Simulation summary

Calculations on CsNaBe2Cl6 in P1 with r2SCAN+rVV10 yield a magnetic moment of 0.00 μB/atom.
With r2SCAN with the coupling to phonons, we obtain for AlCuLi2 in F-43m a Sommerfeld coefficient γ in r2SCAN of 3.98 mJ/(mol K²).
With r²SCAN, we obtain for AgLaO2 in R-3m a hole mass in the heaviest direction of 1.91 mₑ, a holes' distance to the next band at their edge of 0.05 eV, an electrons' least distance to the next band, among the states near their edge of 2.68 eV and a holes' least distance to the next band, among the states near their edge of 0.00 eV.
With HSE06 with spin-orbit coupling, we obtain for 1T-TiSeS in P3m1 a narrowing of HSE06's band gap by spin-orbit coupling of 0.00 eV.
Calculations on YB3O6 in P-6c2 with r²SCAN yield a formation energy of -2.87 eV/atom.
With PBE, we obtain for Ag4Yb in I4/m a density of 10.00 g/cm³, an energy above competing phases of 30 meV/atom, a cohesive energy of 2.55 eV/atom and a states at Fermi level of 0.66 per eV per atom.
With r2SCAN+rVV10, we obtain for Pd2Tl6S3 in P31m a magnetic moment of 0.00 μB/atom.
Calculations on Bi3SI7 in P3m1 with r2SCAN+D4 yield a density of 5.71 g/cm³ and an energy above competing phases of 14 meV/atom.
With PBEsol, we obtain for ThNbB4 in P6/mmm a formation energy of -0.69 eV/atom.
Calculations on TcNbSb in F-43m with PBEsol yield a logarithmic mean energy of the phonons that couple of 14.6 meV, a London penetration depth without defects of 62 nm, a coherence length without defects of 15 nm, a spread of the superconducting gap over the Fermi surface of 26 % and a product of λ and the phonons' mean square energy of 351 meV².
With HSE06, we obtain for BaSc2F8 in Amm2 a computed band gap of 8.54 eV.
With HSE06, we obtain for sulvanite NbCu3Se4 a formation energy of -0.67 eV/atom.